Relaxed structures from a DFT study of the reaction O-AlMeCl* + N2O → O-AlCl(OMe)* + N2 (oxidant's insertion; following O-H* + AlMe2Cl → O-AlMeCl* + CH4; the grafted Al is bonded to one O and two OH of the surface) on hydroxylated α-Al2O3(0001), with 15.3 bridging OH per nm²

They can include metastable forms, forms that only their symmetry keeps from distorting, and reference structures, such as a clean host or a free molecule. Many lattices were held, and may come from another functional. Learned potentials proposed many of the starting structures, and made any amorphous part.

A slab (50 Al, 1 C, 1 Cl, 23 H and 85 O atoms), relaxed in r2SCAN+rVV10 with the first 35 atoms held:
160
Lattice="12.5758 0 0 -6.2879 10.891 0 0 0 22.5" pbc="T T F"
Al 0.001 0 6
Al 8.085 1.556 6
Al 3.594 3.112 6
Al -0.897 4.668 6
Al 7.187 6.224 6
Al 2.696 7.78 6
Al -1.796 9.335 6
O 11.002 0.59 6.137
O 1.299 1.069 6.137
O 3.871 1.453 6.137
O 6.511 2.146 6.137
O 9.383 2.625 6.137
O -0.621 3.009 6.137
O 2.019 3.702 6.137
O 4.892 4.181 6.137
O 7.464 4.565 6.137
O -2.472 5.258 6.137
O 0.401 5.737 6.137
O 2.972 6.121 6.137
O 5.612 6.814 6.137
O -4.091 7.293 6.137
O -1.519 7.677 6.137
O 1.121 8.369 6.137
O 3.994 8.848 6.137
O 6.565 9.233 6.137
O -3.37 9.925 6.137
O -0.498 10.404 6.137
O 2.074 10.788 6.137
Al 5.39 1.038 7.002
Al 0.899 2.594 7.002
Al 8.984 4.149 7.002
Al 4.492 5.705 7.002
Al 0.001 7.261 7.002
Al -4.49 8.817 7.002
Al 3.594 10.373 7.002
Al 2.695 0.52 7.278
Al 10.781 2.076 7.281
Al 6.288 3.63 7.277
Al 1.796 5.185 7.28
Al -2.692 6.742 7.28
Al 5.39 8.301 7.277
Al 0.897 9.854 7.277
O 4.277 0.063 8.277
O 6.789 0.555 8.27
O 9.6 0.933 8.277
O -0.216 1.625 8.279
O 2.295 2.116 8.274
O 5.106 2.487 8.272
O 7.867 3.183 8.284
O 10.38 3.673 8.279
O 0.615 4.044 8.278
O 3.378 4.736 8.277
O 5.89 5.232 8.277
O 8.696 5.598 8.284
O -1.114 6.288 8.281
O 1.398 6.78 8.273
O 4.211 7.157 8.278
O 6.968 7.847 8.282
O -3.095 8.337 8.277
O -0.283 8.708 8.274
O 2.484 9.402 8.277
O 4.992 9.896 8.279
O -4.772 10.268 8.275
Al 0.005 0.007 9.15
Al 8.087 1.55 9.147
Al 7.184 6.227 9.145
Al 2.692 7.778 9.136
Al 3.592 3.108 9.152
Al -0.894 4.666 9.158
Al -1.791 9.329 9.151
Al 5.379 1.027 9.6
Al 0.9 2.601 9.614
Al 8.98 4.153 9.61
Al 4.479 5.707 9.603
Al -0.001 7.254 9.612
Al -4.484 8.824 9.604
Al 3.594 10.376 9.61
O 3.866 1.678 10.449
O 6.7 2.018 10.438
O 4.715 4.08 10.441
O 1.308 8.267 10.443
O 8.365 0.123 10.46
O 11.187 0.48 10.469
O 1.113 0.967 10.463
O 9.192 2.523 10.464
O -0.623 3.236 10.464
O 2.208 3.594 10.464
O 7.437 4.799 10.482
O -2.292 5.148 10.468
O 0.22 5.63 10.474
O 2.97 6.351 10.459
O 5.783 6.703 10.487
O 8.297 7.186 10.458
O -1.521 7.899 10.458
O 3.817 8.739 10.47
O 6.57 9.466 10.451
O -3.182 9.813 10.463
O -0.681 10.295 10.458
Al 6.273 3.586 11.317
Al 2.703 0.521 11.392
Al 10.78 2.081 11.393
Al 1.817 5.177 11.44
Al -2.687 6.742 11.392
Al 5.413 8.322 11.359
Al 0.905 9.856 11.386
Al -0.019 0.033 11.721
Al 8.062 1.587 11.72
Al 3.565 3.14 11.726
Al -0.913 4.692 11.726
Al 7.176 6.271 11.71
Al 2.654 7.787 11.679
Al -1.812 9.355 11.72
O 5.134 2.682 12.515
O 6.94 0.45 12.593
H 4.824 0.603 12.646
O 9.596 1.114 12.569
O -0.431 1.544 12.628
O 2.453 1.989 12.602
O 7.633 3.146 12.578
O -2.057 3.564 12.596
H 8.403 3.743 12.599
O 0.613 4.214 12.588
O 3.203 4.654 12.595
O 8.687 5.769 12.569
O -1.328 6.212 12.625
O 1.559 6.679 12.603
O 4.236 7.304 12.622
O 6.771 7.791 12.601
O -2.945 8.223 12.597
H 7.522 8.412 12.635
O -0.266 8.882 12.554
O 2.293 9.305 12.606
O 5.14 9.767 12.6
H 3.028 9.943 12.63
O -4.771 10.434 12.564
O -2.215 10.875 12.617
H 0.318 2.167 12.667
O 5.992 5.225 12.735
H -0.569 6.823 12.651
H -1.698 3.301 13.449
H 6.484 4.753 13.432
H 4.137 7.822 13.441
H -2.58 7.949 13.443
H 5.549 9.491 13.426
H 7.277 0.199 13.457
H 9.773 1.339 13.483
H 2.825 1.752 13.458
H 5.29 2.876 13.454
H 0.793 4.485 13.49
H 8.844 5.996 13.487
H 1.929 6.57 13.501
H -0.084 9.089 13.471
H -4.596 10.693 13.47
Al 4.297 5.566 13.581
O 3.392 6.564 14.747
Cl 5.111 4.152 15.217
C 3.02 6.325 16.083
H 2.511 5.359 16.202
H 2.337 7.117 16.412
H 3.888 6.316 16.751
